Simulation summary

interstitial H in amorphous In-Ga-Zn oxide (In:Ga:Zn = 5:1:3), charge -1, as a hydroxyl whose O is bonded to In at 2.20 Å, In at 2.21 Å, Zn at 2.38 Å, with the next O 2.15 Å from H | r²SCAN (remark: a learned potential made the glass; this method's wavenumbers just missed their lab check) | harmonic O-H stretching frequency 3741 cm-1 | d(O–H) 0.965 Å | H Bader charge 0.56 e
H_i defect in amorphous In-Ga-Zn oxide, cation ratio In:Ga:Zn = 1:3:6, hydroxyl form, q = -1, O bound to Ga/Zn at 1.93/1.93 Å, next-closest O to H 2.34 Å away | r²SCAN (remark: a learned potential made the glass; this method's wavenumbers just missed their lab check) | harmonic O-H stretching frequency 3721 cm-1 | d(O–H) 0.966 Å | H Bader charge 0.58 e
interstitial H in amorphous Ga-Zn oxide (Ga:Zn = 1:5), charge +1, as a hydroxyl whose O is bonded to Zn at 2.01 Å, Zn at 2.06 Å, Zn at 2.10 Å, with the next O 2.56 Å from H | r²SCAN (remark: a learned potential made the glass; this method's wavenumbers just missed their lab check) | harmonic O-H stretching frequency 3705 cm-1 | d(O–H) 0.968 Å | H Bader charge 0.60 e
H_i defect in amorphous In-Ga-Zn oxide, cation ratio In:Ga:Zn = 2:1:2, charge +1, H bonded to an O whose In neighbours lie at 2.08 and 2.15 Å, next O at 1.74 Å from the H | r²SCAN (remark: a learned potential made the glass; this method's wavenumbers just missed their lab check) | harmonic O-H stretching frequency 3321 cm-1 | d(O–H) 0.985 Å | H Bader charge 0.61 e
H at an interstitial site in amorphous In-Ga oxide (In:Ga = 1:5 at. ratio), hydroxyl form, q = -1, O bound to Ga/In at 1.98/2.23 Å, next-closest O to H 2.7 Å away | r²SCAN (remark: a learned potential made the glass; this method's wavenumbers just missed their lab check) | harmonic O-H stretching frequency 3765 cm-1 | d(O–H) 0.964 Å | H Bader charge 0.56 e
H_i defect in amorphous In-Ga-Zn oxide, cation ratio In:Ga:Zn = 5:1:6, in charge state -1, bonded as H–O(Zn)3 with O–Zn distances 2.08, 2.13, 2.16 Å, next O 1.87 Å from H | r²SCAN (remark: a learned potential made the glass; this method's wavenumbers just missed their lab check) | harmonic O-H stretching frequency 3469 cm-1 | d(O–H) 0.978 Å | H Bader charge 0.58 e
interstitial H in amorphous InGaZnO4 of low density (4.75 g/cm³), charge -1, as a hydroxyl whose O is bonded to Ga at 1.92 Å, In at 2.21 Å, with the next O 1.8 Å from H | r²SCAN (remark: a learned potential made the glass; this method's wavenumbers just missed their lab check) | harmonic O-H stretching frequency 3201 cm-1 | d(O–H) 0.992 Å | H Bader charge 0.62 e
H at an interstitial site in amorphous Ga-Zn oxide (Ga:Zn = 5:1 at. ratio), -1 charge state, OH with O bonded to Ga×2 (1.97/2.22 Å) and Zn (2.22 Å), d(H···O) = 1.89 Å to the next O | r²SCAN (remark: a learned potential made the glass; this method's wavenumbers just missed their lab check) | harmonic O-H stretching frequency 3613 cm-1 | d(O–H) 0.972 Å | H Bader charge 0.60 e